- Zr2Rh [I4/mmm]: r2SCAN+rVV10 mean absorption cross section per unit volume of a small sphere in water at wavelengths from 700 to 1350 nm 4.5 μm² per μm³, mean absorption cross section per unit volume of a small sphere in water at wavelengths from 400 to 700 nm 12.5 μm² per μm³
- AuSb₈Te [No. 166]: DFT (r2SCAN) mean absorption cross section per unit volume of a small sphere in water at wavelengths from 700 to 1350 nm 1.1 μm² per μm³, mean absorption cross section per unit volume of a small sphere in water at wavelengths from 400 to 700 nm 4.2 μm² per μm³
- RuPdAl₂ [No. 225]: DFT (r2SCAN) mean absorption cross section per unit volume of a small sphere in water at wavelengths from 700 to 1350 nm 6.9 μm² per μm³, mean absorption cross section per unit volume of a small sphere in water at wavelengths from 400 to 700 nm 19.9 μm² per μm³
- hexagonal Pd₂Si: DFT (r2SCAN) mean absorption cross section per unit volume of a small sphere in water at wavelengths from 700 to 1350 nm 5.8 μm² per μm³, mean absorption cross section per unit volume of a small sphere in water at wavelengths from 400 to 700 nm 13.1 μm² per μm³
- CaPtIn₂ [No. 63]: DFT (r2SCAN) mean absorption cross section per unit volume of a small sphere in water at wavelengths from 700 to 1350 nm 6.2 μm² per μm³, mean absorption cross section per unit volume of a small sphere in water at wavelengths from 400 to 700 nm 17.0 μm² per μm³
- CaMgCu [Pnma]: r2SCAN+rVV10 mean absorption cross section per unit volume of a small sphere in water at wavelengths from 700 to 1350 nm 3.5 μm² per μm³, mean absorption cross section per unit volume of a small sphere in water at wavelengths from 400 to 700 nm 29.1 μm² per μm³
- MnP-type RhSb: r2SCAN+rVV10 mean absorption cross section per unit volume of a small sphere in water at wavelengths from 700 to 1350 nm 5.2 μm² per μm³, mean absorption cross section per unit volume of a small sphere in water at wavelengths from 400 to 700 nm 12.9 μm² per μm³
- CaLuPd₂ [No. 225], wavelength: 633, thickness: 10: DFT (PBEsol) mean absorption cross section per unit volume of a small sphere in water at wavelengths from 700 to 1350 nm 4.3 μm² per μm³, imaginary part of the interband dielectric function averaged over 800–2500 nm 21.1
- Sr3CaPd [Pm-3m]: DFT (r2SCAN) mean absorption cross section per unit volume of a small sphere in water at wavelengths from 700 to 1350 nm 5.8 μm² per μm³, mean absorption cross section per unit volume of a small sphere in water at wavelengths from 400 to 700 nm 61.2 μm² per μm³
- PtTlBi [No. 216], wavelength: 633, thickness: 10: DFT (PBEsol) mean absorption cross section per unit volume of a small sphere in water at wavelengths from 700 to 1350 nm 3.3 μm² per μm³, imaginary part of the interband dielectric function averaged over 800–2500 nm 38.0
- NaTiTaS4 [P2/m], wavelength: 633, thickness: 10: DFT (PBEsol) mean absorption cross section per unit volume of a small sphere in water at wavelengths from 700 to 1350 nm 8.6 μm² per μm³, imaginary part of the interband dielectric function averaged over 800–2500 nm 6.3
- AuAlSi [F-43m]: r2SCAN+rVV10 mean absorption cross section per unit volume of a small sphere in water at wavelengths from 700 to 1350 nm 7.1 μm² per μm³, mean absorption cross section per unit volume of a small sphere in water at wavelengths from 400 to 700 nm 9.4 μm² per μm³
- PdGa [P213]: DFT (r2SCAN) mean absorption cross section per unit volume of a small sphere in water at wavelengths from 700 to 1350 nm 6.1 μm² per μm³, mean absorption cross section per unit volume of a small sphere in water at wavelengths from 400 to 700 nm 14.5 μm² per μm³
- LuNi₂Ge₂ [No. 139]: DFT (r2SCAN) mean absorption cross section per unit volume of a small sphere in water at wavelengths from 700 to 1350 nm 7.5 μm² per μm³, mean absorption cross section per unit volume of a small sphere in water at wavelengths from 400 to 700 nm 20.3 μm² per μm³
- CsCl-type TiRu: DFT (r2SCAN) mean absorption cross section per unit volume of a small sphere in water at wavelengths from 700 to 1350 nm 2.7 μm² per μm³, mean absorption cross section per unit volume of a small sphere in water at wavelengths from 400 to 700 nm 6.3 μm² per μm³
- Ag3Sn2Sb [P63/mmc]: DFT (r2SCAN) mean absorption cross section per unit volume of a small sphere in water at wavelengths from 700 to 1350 nm 2.3 μm² per μm³, mean absorption cross section per unit volume of a small sphere in water at wavelengths from 400 to 700 nm 12.0 μm² per μm³
- Lu₂NiSn₆ [No. 65]: r2SCAN+rVV10 mean absorption cross section per unit volume of a small sphere in water at wavelengths from 700 to 1350 nm 4.0 μm² per μm³, mean absorption cross section per unit volume of a small sphere in water at wavelengths from 400 to 700 nm 12.6 μm² per μm³
- ZrTc₂ [No. 227], wavelength: 633, thickness: 10: DFT (PBEsol) mean absorption cross section per unit volume of a small sphere in water at wavelengths from 700 to 1350 nm 2.4 μm² per μm³, imaginary part of the interband dielectric function averaged over 800–2500 nm 55.1
- Na₂PtIn [No. 216], wavelength: 633, thickness: 10: DFT (PBE) mean absorption cross section per unit volume of a small sphere in water at wavelengths from 700 to 1350 nm 4.1 μm² per μm³, imaginary part of the interband dielectric function averaged over 800–2500 nm 27.3
- Sr6PdCd2 [P-62m], wavelength: 633, thickness: 10: DFT (PBEsol) mean absorption cross section per unit volume of a small sphere in water at wavelengths from 700 to 1350 nm 6.5 μm² per μm³, imaginary part of the interband dielectric function averaged over 800–2500 nm 34.5
- NiHg₂In₂ [No. 224]: DFT (r2SCAN) mean absorption cross section per unit volume of a small sphere in water at wavelengths from 700 to 1350 nm 4.2 μm² per μm³, mean absorption cross section per unit volume of a small sphere in water at wavelengths from 400 to 700 nm 16.4 μm² per μm³
- LuYRh₄ [No. 216]: r2SCAN+rVV10 mean absorption cross section per unit volume of a small sphere in water at wavelengths from 700 to 1350 nm 3.0 μm² per μm³, mean absorption cross section per unit volume of a small sphere in water at wavelengths from 400 to 700 nm 12.7 μm² per μm³
- Sn₃Sb₂Te₃ [No. 123], wavelength: 633, thickness: 10: DFT (PBE) mean absorption cross section per unit volume of a small sphere in water at wavelengths from 700 to 1350 nm 2.3 μm² per μm³, imaginary part of the interband dielectric function averaged over 800–2500 nm 98.7
- pyrite-type NiAs₂: DFT (r2SCAN) mean absorption cross section per unit volume of a small sphere in water at wavelengths from 700 to 1350 nm 2.2 μm² per μm³, mean absorption cross section per unit volume of a small sphere in water at wavelengths from 400 to 700 nm 7.4 μm² per μm³
- Ni₂AlSi₃ [No. 224]: DFT (r2SCAN) mean absorption cross section per unit volume of a small sphere in water at wavelengths from 700 to 1350 nm 10.4 μm² per μm³, mean absorption cross section per unit volume of a small sphere in water at wavelengths from 400 to 700 nm 9.4 μm² per μm³
- RePt₆Cu₂ [No. 164], wavelength: 633, thickness: 10: DFT (PBEsol) mean absorption cross section per unit volume of a small sphere in water at wavelengths from 700 to 1350 nm 2.6 μm² per μm³, imaginary part of the interband dielectric function averaged over 800–2500 nm 64.2
- ZrTe₃ [No. 11]: r2SCAN+rVV10 mean absorption cross section per unit volume of a small sphere in water at wavelengths from 700 to 1350 nm 4.8 μm² per μm³, mean absorption cross section per unit volume of a small sphere in water at wavelengths from 400 to 700 nm 11.0 μm² per μm³
- CaRh₂Si₂ [No. 139]: DFT (r2SCAN) mean absorption cross section per unit volume of a small sphere in water at wavelengths from 700 to 1350 nm 5.8 μm² per μm³, mean absorption cross section per unit volume of a small sphere in water at wavelengths from 400 to 700 nm 21.1 μm² per μm³
- ZrMoP [No. 189]: DFT (r2SCAN) mean absorption cross section per unit volume of a small sphere in water at wavelengths from 700 to 1350 nm 3.6 μm² per μm³, mean absorption cross section per unit volume of a small sphere in water at wavelengths from 400 to 700 nm 7.4 μm² per μm³
- Pd₃Ga [No. 221], wavelength: 633, thickness: 10: DFT (r2SCAN) mean absorption cross section per unit volume of a small sphere in water at wavelengths from 700 to 1350 nm 5.0 μm² per μm³, imaginary part of the interband dielectric function averaged over 800–2500 nm 25.2
- ScAlSi [No. 63]: DFT (r2SCAN) mean absorption cross section per unit volume of a small sphere in water at wavelengths from 700 to 1350 nm 4.2 μm² per μm³, mean absorption cross section per unit volume of a small sphere in water at wavelengths from 400 to 700 nm 11.8 μm² per μm³
- Pt₈Si [No. 65]: DFT (r2SCAN) mean absorption cross section per unit volume of a small sphere in water at wavelengths from 700 to 1350 nm 3.0 μm² per μm³, mean absorption cross section per unit volume of a small sphere in water at wavelengths from 400 to 700 nm 15.3 μm² per μm³